## HfZrO4 (hafnium zirconate) (space group Pc), (W_{Hf}–Vac_{Zr}) defect complex, polar orthorhombic phase, Hf and Zr in alternate (001) planes, charge -3, spin 1/2, about C1 symmetry, nucleus: O with 1 W at 2.09 Å, 2 Zr at 2.14 to 2.38 Å and 1 Hf at 2.23 Å, 2.09 Å from the atom with the most spin
PBEsol on HSE06 geometries results
¹⁷O isotropic hyperfine coupling constant: 1.36 MHz
¹⁷O dipolar hyperfine coupling T (A∥ = a_iso + 2T): -4.89 MHz
¹⁷O quadrupolar coupling constant CQ: -1.53 MHz
site spin magnetisation (Voronoi-cell integration): 0.046 electrons

## baddeleyite (zirconium(IV) oxide), (C_{O}–Ta_{Zr}) defect complex, charge 0, spin 1/2, on the O site with 4 Zr at a mean 2.21 Å, about C1 symmetry, nucleus: O with 3 Zr at 2.15 to 2.28 Å and 1 Ta at 2.21 Å, 2.54 Å from the atom with the most spin
PBEsol on HSE06 geometries results
remark: this charge is never the stable one
¹⁷O isotropic hyperfine coupling constant: -17.5 MHz
¹⁷O dipolar hyperfine coupling T (A∥ = a_iso + 2T): -9.85 MHz
¹⁷O quadrupolar coupling constant CQ: -1.68 MHz
site spin magnetisation (Voronoi-cell integration): 0.064 electrons

## antiferrodistortive strontium titanium trioxide, Ag_{Ti} center, charge -1, spin 1, about C1 symmetry, nucleus: O with 1 Ti at 1.84 Å, 1 Ag at 2.09 Å and 3 Sr at 2.57 to 2.77 Å, 2.09 Å from the atom with the most spin, mean of 3 alike
HSE06 hybrid DFT results
remark: some of the distortion may be the host's own
¹⁷O isotropic hyperfine coupling constant: -39.8 MHz
¹⁷O dipolar hyperfine coupling T (A∥ = a_iso + 2T): -12.5 MHz
¹⁷O quadrupolar coupling constant CQ: -3.89 MHz
asymmetry parameter η: 0.06
site spin magnetisation (Voronoi-cell integration): 0.145 electrons
s-orbital spin population in the atom's PAW sphere: 0.010 electrons

## beta-gallium sesquioxide, Hg_{Ga} center, charge 0, spin 1/2, on the Ga site with 6 O at a mean 2.00 Å, about C1 symmetry, nucleus: O with 2 Ga at 1.82 Å and 1 Hg at 2.10 Å, 2.1 Å from the atom with the most spin
r2SCAN on HSE06 geometries results
remark: in a test radical the isotropic part was over 25% off the all-electron value
¹⁷O isotropic hyperfine coupling constant: -69.2 MHz
¹⁷O dipolar hyperfine coupling T (A∥ = a_iso + 2T): -22.4 MHz

## zircon-type hafnium(IV) silicate, (P_{Si}–H_{i}) defect complex, charge -1, spin 1/2, about C1 symmetry, nucleus: O with 1 P at 1.73 Å and 2 Hf at 2.09 to 2.12 Å, 1.73 Å from the atom with the most spin
r2SCAN on HSE06 geometries results
remark: this charge is never the stable one; in a test radical the isotropic part was over 25% off the all-electron value
¹⁷O isotropic hyperfine coupling constant: -76.8 MHz
¹⁷O dipolar hyperfine coupling T (A∥ = a_iso + 2T): -12.9 MHz

## bixbyite diindium trioxide, (Zr_{In}–Vac_{In}) defect complex, charge -1, spin 1/2, on the In site with 6 O at a mean 2.18 Å and the In site with 6 O at a mean 2.19 Å, about C1 symmetry, nucleus: O with 3 In at 2.16 to 2.30 Å, with the most spin
PBEsol on HSE06 geometries results
remark: this charge is never the stable one
¹⁷O isotropic hyperfine coupling constant: -20.0 MHz
¹⁷O dipolar hyperfine coupling T (A∥ = a_iso + 2T): -87.6 MHz
¹⁷O quadrupolar coupling constant CQ: -8.06 MHz
site spin magnetisation (Voronoi-cell integration): 0.611 electrons

## alpha-quartz SiO2 (space group P3221), S on O's site next to Sn on Si's site, charge -1, spin 1/2, about C1 symmetry, nucleus: O with 2 Si at 1.60 to 1.62 Å, 4.34 Å from the atom with the most spin
r2SCAN on HSE06 geometries results
remark: in a test radical the isotropic part was over 25% off the all-electron value
¹⁷O isotropic hyperfine coupling constant: -6.44 MHz
¹⁷O dipolar hyperfine coupling T (A∥ = a_iso + 2T): -1.42 MHz

## theta-aluminum(III) oxide, (Mg_{Al}–N_{O}) defect complex, charge +1, spin 1/2, on the O site with 3 Al at a mean 1.83 Å and the Al site with 6 O at a mean 1.93 Å, about C1 symmetry, nucleus: O with 3 Al at 1.76 to 1.88 Å, 2.56 Å from the atom with the most spin
r2SCAN on HSE06 geometries results
remark: in a test radical the isotropic part was over 25% off the all-electron value
¹⁷O isotropic hyperfine coupling constant: -9.38 MHz
¹⁷O dipolar hyperfine coupling T (A∥ = a_iso + 2T): -5.30 MHz